Computed values

At the r²SCAN level, AuO₂Sb in R3̄m (-1% (0001) biaxial strain) (remark: doubtful) shows a lattice constant c of 18.47 Å and a mean distance to the nearest neighbour of 2.100 Å.

At the r²SCAN level, TiVO4 in I41md (-1% uniaxial strain along [100]) shows a lattice constant c of 5.919 Å, a density of 4.459 g/cm³, a mean distance to the nearest neighbour of 1.887 Å and a longest distance from V to its first shell of neighbours of 2.006 Å.

According to PBEsol, RbLiSe in P4/nmm (-2.4% uniaxial strain along [100]) has a lattice constant c of 7.510 Å, a density of 3.722 g/cm³, a mean distance to the nearest neighbour of 2.872 Å, a shortest distance from Rb to its first shell of neighbours of 3.394 Å, a longest distance from Rb to its first shell of neighbours of 3.991 Å and a mean transverse strain of 0.622 %.

At the r²SCAN level, SrRuO3 in I4/mcm (+1.2% biaxial strain in the (100) plane) shows a lattice constant c of 8.088 Å, a density of 6.365 g/cm³, a mean distance to the nearest neighbour of 2.111 Å, a shortest distance from Sr to its first shell of neighbours of 2.578 Å, a longest distance from Sr to its first shell of neighbours of 3.069 Å and a strain normal to the (100) plane of -1.070 %. Measurements on unstrained SrRuO3 (orthorhombic, Pnma) find a density of 6.484 g/cm³.